the post-reaction complex of the ligand exchange Sn(C2H5)Cl3 + Zn(C2H5)2 → Sn(C2H5)2Cl2 + Zn(C2H5)Cl in the gas phase (singlet spin state) was studied in PW6B95-D3(BJ)//ωB97X-D3(BJ) (remark: not checked against measurements), where its enthalpy change from the free reactants at 298 K equals -133.3 kJ/mol.

Within r2SCAN, V_O with added N near the a-HfO2/a-InGa3Zn2O8 interface (0.1 Å from interface 2 on the amorphous HfO2 side) (remark: one site in one model; the glass itself may hold the carrier; the passivant doesn't stay bonded at the defect; the defect moves or rebonds away from this site; includes a wider rearrangement of the stack; its depth differs with its charge; the same calculation in HSE06 missed its lab check) is found to have an ε(+5/+4) − E_VBM, a-InGa3Zn2O8 of 0.37 eV.